* Al$_2$AsIn$_2$PSb$_2$ [C2, No. 5]: HSE06 (remark: without LO-TO splitting) highest zone-center phonon frequency 388 cm⁻¹
* open-framework Si (Si24), +1% (010) biaxial strain, out-of-plane dimension fixed: EDIP (force field) (remark: without LO-TO splitting) highest zone-center phonon frequency 592 cm⁻¹ [observed: unstrained Si (diamond, Fd-3m): highest zone-centre phonon 520.2 cm⁻¹ (single crystal, 298 K, Raman scattering)]
* CCsO$_3$ [R$\bar{3}$c, No. 167]: LDA (remark: without LO-TO splitting) highest zone-center phonon frequency 1474 cm⁻¹
* GeHfO$_4$ [Cmmm, No. 65], (001) plane strained biaxially by +1%: MACE-MPA-0 (machine-learned potential) (remark: without LO-TO splitting) highest zone-center phonon frequency 745 cm⁻¹
* As$_2$BrCClSr$_2$ [Cm, No. 8]: HSE06 (remark: without LO-TO splitting) highest zone-center phonon frequency 1116 cm⁻¹
* Cs2AgRhF6 [Fm-3m], on the lattice of Cs2KRhF6: PBEsol (remark: without LO-TO splitting) highest zone-center phonon frequency 458 cm⁻¹
* hexagonal ordered Ba0.5Ca0.5O [P63/mmc]: MACE-MPA-0+D3(BJ) (machine-learned potential) (remark: without LO-TO splitting) highest zone-center phonon frequency 452 cm⁻¹
* WAl2 [Cmcm], at 6 GPa: HSE06 (remark: without LO-TO splitting) highest zone-center phonon frequency 453 cm⁻¹
* C$_2$Ge$_3$Sn [P3m1, No. 156], at p = 5 GPa: r2SCAN (remark: without LO-TO splitting) highest zone-center phonon frequency 684 cm⁻¹
* BS$_3$Y [C2/m, No. 12], +2.25% (001) biaxial strain, out-of-plane dimension fixed: PET-OMAD-S (machine-learned potential) (remark: without LO-TO splitting) highest zone-center phonon frequency 660 cm⁻¹
* Ag$_2$CaInS$_4$ [I$\bar{4}$2m, No. 121]: vdW-DF-cx (remark: without LO-TO splitting) highest zone-center phonon frequency 318 cm⁻¹
* BiIn$_4$Sb$_3$ [P$\bar{4}$3m, No. 215], +4.5% (001) biaxial strain, out-of-plane dimension fixed: MACE-MPA-0 (machine-learned potential) (remark: without LO-TO splitting) highest zone-center phonon frequency 145 cm⁻¹
* SeTi$_2$ [P6$_3$/mmc, No. 194]: HSE06 (remark: without LO-TO splitting) highest zone-center phonon frequency 348 cm⁻¹
* Sr4NiPtCu2P4 [Imm2], -2% biaxial strain in the (001) plane: MACE-MPA-0 (machine-learned potential) (remark: without LO-TO splitting) highest zone-center phonon frequency 294 cm⁻¹
* NbTa$_2$V$_3$ [R$\bar{3}$m, No. 166]: PBEsol (remark: without LO-TO splitting) highest zone-center phonon frequency 383 cm⁻¹
* S$_2$Te$_2$WZr [P3m1, No. 156], at p = 4 GPa: r2SCAN+rVV10 (remark: without LO-TO splitting) highest zone-center phonon frequency 391 cm⁻¹